Calculated properties

HSE run on Ba2GaSnAs in P-1, triclinic, neutral v_Ba defect (10-fold site), 30 atoms per supercell, pure elements as reference (remark: doubtful: it includes the strain energy of another functional's geometry) finished: formation energy = 4.4 eV
DFT-LDA run on NiCu4Al2(0 1 0) slab in Cm, monoclinic, slab thickness = 3.6 Å (remark: doubtful: it includes the strain energy of another functional's geometry) finished: surface energy = 2.0 J/m²
MS-B86bl run on YIr2O6 in P-31m, (11-20) surface, 10.4 Å film (remark: not the ground state) finished: work function = 5.2 eV
GGA-PBEsol run on LaInOSe2 in Aem2, orthorhombic finished: volume = 22 Å³ per atom